Simulation summary

amorphous InGaZnO4 with 6.9 OH per nm², reaction O-H* + Ru(EtCp)2 → O-Ru(EtCp)* + EtCpH (Ru(EtCp)2 = bis(ethylcyclopentadienyl)ruthenium) at a full inhibitor layer of butanethiol (bound by BuSH + OH* → C4H9S* + H2O; 5.2 per nm²), less one molecule per cell,, 1.16 nm² cell by HSE06-D3(BJ)//r2SCAN+rVV10 (remark: not checked against measurements; one patch of a glass that a learned potential made; the reference layer relaxed to a lower form; the slab has a lower form) → ΔE, separated reactants → separated products 2.43 eV